Calculated properties

When MgZn7O8 [Cm] is calculated with DD-RSH-CAM, the theoretical largest Eg near the Fermi energy is 4.064 eV and the theoretical ε(lowest unoccupied) − ε(highest occupied) is 4.064 eV. We ran sX-LDA on BaWO4 (barium tungstate) [No. 15] and found that its theoretical largest Eg near the Fermi energy is 5.895 eV and its theoretical ε(lowest unoccupied) − ε(highest occupied) is 5.895 eV.